First-principles data

When Al substituting for Sn in La4Ag3Sn (I4/mmm) (1 in 4) is calculated with SevenNet-0 (machine-learned potential), the substitution energy is 0.88 eV.